optB88-vdW//rev-vdW-DF2 run on cyclo[CCHCH(O)CHCHCH]* + O* → cyclo[CCCH(O)CHCHCH]* + OH* on Ru(101̄5) (remark: the same calculation in rev-vdW-DF2 missed its lab check) finished: activation barrier from the separately adsorbed reactants = 1.39 eV
RPBE//rev-vdW-DF2 run on reaction MoF5* + Si* → MoF4* + SiF* on Si-terminated hexagonal MoSi2(10-11) (remark: the surface itself rearranges; further bonds break past the saddle) finished: activation barrier from the separately adsorbed reactants = 1.00 eV
transition-state theory on r2SCAN+rVV10 run on glassy Al₂SiO₅, reaction Al-O + H2O → Al-OH + H-O of one molecule with one Al-O bond, at one representative 1.87 Å Al–O bond, attacked Al coordinated by 5 O, leaving O by 4 Al at 84°, 123° and 138° to that bond (remark: not checked against measurements; a learned potential made the glass; other bonds change too; the highest of 2 saddles; includes the molecule's move from another atom, where it may react more easily; no tunnelling or back reaction) finished: log10 of the prefactor in s⁻¹ (including the zero-point term, 25 °C) = 13.7, log10 of the prefactor in s⁻¹ (including the zero-point term, 400 °C) = 13.6, log10 of the prefactor in s⁻¹ (including the zero-point term, 900 °C) = 13.6
harmonic transition-state theory on r2SCAN+rVV10//rev-vdW-DF2 run on AlClI* → AlI* + Cl* step on the Al-terminated γ-TiAl(110) slab (remark: the same calculation in rev-vdW-DF2 missed its lab check on barriers; the slab's lower magnetic state isn't used) finished: log10 of the forward rate constant in s⁻¹ (200 °C) = 8.4, log10 of the forward rate constant in s⁻¹ (300 °C) = 9.2, log10 of the forward rate constant in s⁻¹ (400 °C) = 9.7, log10 of the backward rate constant in s⁻¹ (300 °C, per site at unit coverages) = 11.5